Simulation summary

## PbSn3Te4 (lead tin telluride) [Pm-3m]
r2SCAN+rVV10 results
elongation of the equilibrium morphology: 1
equilibrium crystal shape (ECS) flatness: 1
weighted surface energy γ̄ (Wulff shape): 0.373 J/m2
5 nm particle formation energy: -0.235 eV per atom
ECS sphericity: 0.95